Simulation summary

Q: What does transition-state theory on r2SCAN+rVV10 (no better than guessing on published processes) give for the initial uptake of MoO2Cl2 after the inhibitor 3-hexyne (100 Pa; a full layer wherever it stays) on bare Pt(111) versus amorphous HfO2 with 6.7 OH per nm² (precursor at 10 Pa) (remark: this method missed its lab check on sticking probabilities; first steps on ideal surfaces, not a film's selectivity; one patch of a glass that a learned potential made; the limits are for a further step that takes 1 s or no time; this approach missed its lab check on selectivity; uptake on Pt(111) is rough)?
A: The lower limit of log10 of the uptake rate on Pt(111) over that on HfO2 (250 °C) is -26.8, the lower limit of log10 of the uptake rate on Pt(111) over that on HfO2 (400 °C) is -24.7, the lower limit of log10 of the uptake rate on Pt(111) over that on HfO2 (550 °C) is -23.2, the upper limit of log10 of the uptake rate on Pt(111) over that on HfO2 (250 °C) is -18.5, the upper limit of log10 of the uptake rate on Pt(111) over that on HfO2 (400 °C) is -15.4 and the upper limit of log10 of the uptake rate on Pt(111) over that on HfO2 (550 °C) is -13.3.